When C on N's site in beta-Si3N4 (space group P63/m) (on the N site with 3 Si neighbours at a mean 1.74 Å, net spin 1 μB at charge 0 and 0 μB at charge -1, in a metastable form at charge 0) is calculated with HSE06 (remark: from an extrapolated curve; such barriers missed their lab check, and real ones can be far lower), the classical barrier for hole capture at charge state -1 (configuration-coordinate diagram) is 0.53 eV.

When gadolinium replacing hafnium paired with a vacancy of oxygen at the 180-degree domain wall on (010) in polar orthorhombic (Pca21) Hf0.5Zr0.5O2 (unchanged tetragonal pattern, no offset of the polar layers, alternating (001) cation layers, defect complex of charge +1 at (0, 0, 0) and (0.25, -0.25, 0.25) in the nonpolar parent's unit cell, 3-coordinated O site, one complex per 53 Å² of domain wall, wall propagating by O shifts within the same cation tetrahedron) is calculated with PBEsol on r²SCAN+rVV10 geometries (remark: not checked against measurements; the wall slides freely from some places; a well on the path isn't counted; uncorrected for its images' field, which can attract the wall), the overall barrier to wall passage through the defect, lower-barrier direction is 0.637 eV and the maximum cumulative energy rise as the domain wall passes the defect, harder direction is 0.781 eV.

We ran PBE0-D3(BJ)//ωB97X-D3(BJ) on the gas-phase dissociative ionization e⁻ + BCl2(NH2) → BCl(NH2) + Cl⁺ + 2 e⁻ (remark: not checked against measurements) and found that its 0 K thermochemical threshold energy is 18.07 eV.

We ran PBEsol on rescaled r²SCAN geometries on the Al_Cu–F_Cu defect pair in copper (space group Fm-3m, cubic) (108-site supercell, 4.05 Å apart, on lattice sites 3.57 Å apart, sharing no host neighbours) (remark: the same calculation in r2SCAN missed its lab check on indium's pairs in Cu and Ag) and found that its binding energy (positive for attraction) is 0.023 eV.

When the gas-phase reaction Fe(allyl)2 → Fe(allyl) + allyl is calculated with a collision-limit estimate on r²SCAN-D4//PBE0-D3(BJ) (remark: not checked against measurements; a ground state's spin is unsure), the upper-bound log10 k(p→∞) at 200 °C, with k in s⁻¹ is -17.7, the upper-bound log10 k(p→∞) at 300 °C, with k in s⁻¹ is -11.1 and the upper-bound log10 k(p→∞) at 400 °C, with k in s⁻¹ is -6.5.

When the reaction [C3H7O]* + Mo(CO)6 → [C3H7O]Mo(CO)5* + CO at a full inhibitor layer of isopropanol (bound by iPrOH → C3H7O* + ½ H2; 4.0 per nm²) on bare W(110) (1.48 nm² cell, gas at 10 Pa) is calculated with transition-state theory on r²SCAN+rVV10 (remark: not checked against measurements; from a constrained structure, not a true saddle; the top may be a constrained point on the way into the layer; with estimated vibrations), the log10(r_net / s⁻¹) per site at 150 °C, competing reactions neglected is -15.5, the log10(r_net / s⁻¹) per site at 250 °C, competing reactions neglected is -13.0 and the log10(r_net / s⁻¹) per site at 350 °C, competing reactions neglected is -11.2.

When interstitial molecular N2 in amorphous InGaZnO4 (charge 0, as an N2 molecule, with N bonded to In at 2.54 Å, and N bonded to no metal) is calculated with r2SCAN (remark: a learned potential made the glass), the nitrogen–nitrogen bond length is 1.099 Å, the harmonic frequency of the defect's highest localized mode with the host clamped is 2322 1/cm and the mean atoms-in-molecules (AIM) charge of that nitrogen is -0.07 e.

When NiAs-type vanadium monophosphide is calculated with rev-vdW-DF2 (remark: not checked against measurements), the heat of formation at 298 K from solid vanadium and black phosphorus, with harmonic phonons is -0.848 eV per atom.